Computed values

Task: estimate the optPBE-vdW result for CuPdSn$_{6}$ (R$\bar{3}$) (keeping the PdAuSn$_{6}$ lattice) (remark: doubtful).
Answer: D(E) averaged from about 0.2 eV below to about 0.2 eV above E$_{F}$ 0.461 states/eV per atom